## NbVN2 (niobium vanadium nitride) [No. 8]
rev-vdW-DF2 results
near-Fermi-level density of states (DOS, window half-width ≈ 0.4 eV): 0.178 states/eV per atom

## Hf3Si5C4Ge4 [Pm]
DFT (PBE) results
near-Fermi-level density of states (DOS, window half-width ≈ 0.4 eV): 0.318 states/eV per atom

## AuAlS2 [P4/mmm], +1% biaxial strain in the (010) plane, other dimensions held
rev-vdW-DF2 results
near-Fermi-level density of states (DOS, window half-width ≈ 0.4 eV): 0.334 states/eV per atom
E(ε) − E(0): 2.211 meV per atom
mean in-plane normal stress in the tension-positive convention: 2.133 GPa

## YBa2Cu3O7 (yttrium barium copper oxide) [No. 47], [010], [100] shear strain component = +1.5%
r2SCAN meta-GGA results
near-Fermi-level density of states (DOS, window half-width ≈ 0.4 eV): 0.246 states/eV per atom
E(ε) − E(0): 0.891 meV per atom
stress in shear: 1.443 GPa

## BaZrNi10 intermetallic [No. 191]
DFT (PBE) results
near-Fermi-level density of states (DOS, window half-width ≈ 0.4 eV): 1.175 states/eV per atom
spin polarization near the Fermi level: -34.95 %
maximum site-projected spin moment: 0.406 Bohr magnetons

## Hf3Nb4C3N4 [No. 8]
DFT-LDA results
near-Fermi-level density of states (DOS, window half-width ≈ 0.4 eV): 0.332 states/eV per atom

## ordered Co2Si0.25Ge0.75 [No. 187], P = 7.5 GPa
LAK results
near-Fermi-level density of states (DOS, window half-width ≈ 0.4 eV): 0.832 states/eV per atom

## ZrTi3S8 [C222], -1% biaxial strain in the (001) plane
r2SCAN meta-GGA results
near-Fermi-level density of states (DOS, window half-width ≈ 0.4 eV): 0.136 states/eV per atom
E(ε) − E(0): 1.312 meV per atom
mean in-plane normal stress in the tension-positive convention: -0.864 GPa